{"compound": "As₂I₄", "space_group": "P1̄", "method": "HSE06", "theoretical smallest direct band-gap energy Eg,dir [eV]": 2.43}
{"compound": "BeGaBS4", "space_group": "P1", "method": "HSEsol", "theoretical smallest direct band-gap energy Eg,dir [eV]": 3.16, "ρ_calc [g/cc]": 2.46, "E_hull (compound itself excluded from the hull) [meV atom⁻¹]": 188}
{"compound": "Cd₂MgO₆W", "space_group": "R3", "method": "HSEsol", "theoretical smallest direct band-gap energy Eg,dir [eV]": 4.15, "ρ_calc [g/cc]": 7.75, "E_hull (compound itself excluded from the hull) [meV atom⁻¹]": 22}
{"compound": "CsSn", "space_group": "C2/c", "method": "HSE06", "theoretical smallest direct band-gap energy Eg,dir [eV]": 1.59}
{"compound": "Fe₅Ni₂O₁₂Ru", "space_group": "R32", "method": "r2SCAN+U", "theoretical smallest direct band-gap energy Eg,dir [eV]": 0.63}
{"compound": "AuP", "space_group": "I4/mmm", "method": "HSE06", "theoretical smallest direct band-gap energy Eg,dir [eV]": 0.97}
{"compound": "KNaO₃Ti", "space_group": "C2/c", "method": "r2SCAN", "theoretical smallest direct band-gap energy Eg,dir [eV]": 4.18}
{"compound": "SrMnCrThO6", "space_group": "P-1", "method": "r2SCAN+U", "theoretical smallest direct band-gap energy Eg,dir [eV]": 1.40}